Simulation summary

compound & space group & case & functional & remark & result \\
\hline
wurtzite GaN & P63mc & Al on Ga's site next to a vacancy of N, net spin 1 μB at charge +2 and 0 μB at charge +1 & DD-r²SCAN & one charge is never the lowest (negative U); the pair isn't bound at some charges; such values missed their lab check & emission FWHM at 0 K for electron capture in charge state +2 0.43 eV \\
alpha-aluminum oxide & - & interstitial Fe (Feᵢ), spin magnetic moments of 3 and 2 μB in charge states +1 and 0, respectively & r2SCAN & such values missed their lab check & emission linewidth at 0 K for hole capture by the 0 charge state 0.77 eV \\
carbon & Fd3̄m, #227 & Mg substitutional (Mg_C), spin magnetic moments of 3 and 2 μB in charge states +1 and 0, respectively & HISS & such values missed their lab check & emission FWHM at 0 K for electron capture in charge state +1 0.31 eV; emission linewidth at 0 K for hole capture by the 0 charge state 0.28 eV \\
monoclinic hafnia & P2₁/c, #14 & Si–C complex (Si_Hf–C_O), oxygen site having 4 hafnium neighbours, mean distance 2.20 Å, excess of spin-up over spin-down worth 1 μB at charge -1 and 0 μB at charge -2 & HSE06 & one charge is never the lowest (negative U); the host also self-traps holes; such values missed their lab check & emission linewidth at 0 K for hole capture by the -2 charge state 0.52 eV \\
zinc-blende SiGe & F-43m & vacancy of Ge next to interstitial H, an ordered alloy, net spin 0 μB at charge -1 and 1 μB at charge -2 & HISS & the same atoms are lower as another defect; the spin is unsure; a lower electronic state was found; such values missed their lab check & emission linewidth at 0 K for hole capture by the -2 charge state 0.03 eV \\
cubic BAs & F-43m & vacancy of As, net spin 0 μB at charge +1 and 1 μB at charge 0 & HISS & the same atoms are lower as another defect; such values missed their lab check & emission FWHM at 0 K for electron capture in charge state +1 0.11 eV; emission linewidth at 0 K for hole capture by the 0 charge state 0.12 eV \\
3C-gallium phosphide & - & Ga monovacancy (V_Ga), spin magnetic moments of 1 and 0 μB in charge states -2 and -3, respectively & HISS & such values missed their lab check & emission FWHM at 0 K for electron capture in charge state -2 0.20 eV; emission linewidth at 0 K for hole capture by the -3 charge state 0.16 eV \\
diamond cubic silicon & Fd3̄m, #227 & Sb–S complex (Sb_Si–S_Si), spin magnetic moments of 0 and 1 μB in charge states +1 and 0, respectively & DD-r²SCAN & it has rearranged away from the named sites; such values missed their lab check & emission FWHM at 0 K for electron capture in charge state +1 0.07 eV; emission linewidth at 0 K for hole capture by the 0 charge state 0.08 eV \\